DFT results

When Ti<sub>2</sub>Mn<sub>2</sub>RhIrAl<sub>2</sub> [#115] is calculated with r2SCAN, the volume dependence of the magnetic moment, ∂ln m/∂ln V is 1.37 and the bulk modulus −V(∂P/∂V) is 172 GPa.
We ran r2SCAN+rVV10 on Tl<sub>2</sub>PbIn<sub>2</sub>Br<sub>6</sub> [#12] and found that its volume is 37.0 Å3/atom.
We ran r2SCAN on YPt<sub>2</sub>Ge<sub>3</sub> [#12] and found that its heat of formation is -0.71 eV atom⁻¹.
When Sc<sub>2</sub>MgHf [#166] is calculated with r2SCAN, the total DOS at the Fermi energy calculated with SOC is 0.77 per eV per atom and the E<sub>coh</sub> with spin-orbit coupling is 3.91 eV atom⁻¹.